When tetragonal Y2ScAg2 in P4/mbm, No. 127 is calculated with DFT-r2SCAN, the average Y Bader charge is 1.53 e, the average Sc Bader charge is 0.84 e and the average Ag Bader charge is -1.95 e.
We ran r2SCAN+rVV10 on O'-form phosphoric anhydride and found that its average P Bader charge is 3.89 e and its average O Bader charge is -1.55 e.
We ran DFT-r2SCAN on La2Mg3Sn4 in Cmce and found that its average La Bader charge is 1.39 e, its average Mg Bader charge is 1.46 e and its average Sn Bader charge is -1.79 e.
When tetragonal Ra2MgF6 in I4/mmm, No. 139 is calculated with DFT-r2SCAN, the average Ra Bader charge is 1.75 e, the average Mg Bader charge is 1.79 e and the average F Bader charge is -0.88 e.
We ran r2SCAN+rVV10 on monoclinic Rb3YPu2S6 in C2/m, No. 12 and found that its average Rb Bader charge is 0.80 e, its average Y Bader charge is 2.03 e, its average Pu Bader charge is 1.83 e and its average S Bader charge is -1.35 e.
We ran r2SCAN+rVV10 on rhombohedral Ag4AuBr5 in R3m, No. 160 and found that its average Ag Bader charge is 0.49 e, its average Au Bader charge is 0.25 e and its average Br Bader charge is -0.44 e.
We ran DFT-r2SCAN on monoclinic Rh2IrGe4 in C2/m, No. 12 and found that its average Rh Bader charge is -0.50 e, its average Ir Bader charge is -0.83 e and its average Ge Bader charge is 0.46 e.
When orthorhombic BaYbCo4O7 in Pna21, No. 33 is calculated with r2SCAN+U, the average Ba Bader charge is 1.60 e, the average Yb Bader charge is 2.15 e, the average Co Bader charge is 1.36 e and the average O Bader charge is -1.31 e.
We ran r2SCAN+rVV10 on monoclinic Au2SbS2 in C2/m, No. 12 and found that its average Au Bader charge is 0.10 e, its average Sb Bader charge is 0.81 e and its average S Bader charge is -0.50 e.
When rhombohedral Rb3Na3CdI8 in R-3m, No. 166 is calculated with r2SCAN+rVV10, the average Rb Bader charge is 0.82 e, the average Na Bader charge is 0.87 e, the average Cd Bader charge is 0.93 e and the average I Bader charge is -0.75 e.
When BaSr3Pd2O4F4 in P4mm is calculated with DFT-r2SCAN, the average Ba Bader charge is 1.60 e, the average Sr Bader charge is 1.66 e, the average Pd Bader charge is 0.78 e, the average O Bader charge is -1.17 e and the average F Bader charge is -0.86 e.
We ran r2SCAN+rVV10 on orthorhombic K4AmP2S8 in Ibam, No. 72 and found that its average K Bader charge is 0.83 e, its average Am Bader charge is 1.49 e, its average P Bader charge is 1.59 e and its average S Bader charge is -1.00 e.